{"formula": "rhombohedral Zr2Hf2C3O", "sg": "R-3m", "case": "neutral point defect V_Hf, vs. pure elements, 32 atoms/cell", "xc": "BEEF-vdW", "remark": "doubtful: it includes the strain energy of another functional's geometry", "E_form [eV]": 6.86}
{"formula": "monoclinic ZnSr2PAs", "sg": "P21/m", "case": "(1 0 0) surface plane, 7.0 Å slab", "xc": "r²SCAN+rVV10", "electron affinity [eV]": 2.54}
{"formula": "monoclinic TaZrHf2S8", "sg": "Cm", "case": "point defect Se_S (site 6 of 8), 1-in-16 replacement", "xc": "PET-OMat-S (machine-learned potential)", "remark": "doubtful: it includes the strain energy of another functional's geometry", "substitutional energy [eV]": 0.35}
{"formula": "orthorhombic Mo8TaTi3", "sg": "Immm", "xc": "r²SCAN+rVV10", "N(E) within ~0.4 eV of E_F [states/eV per atom]": 0.731}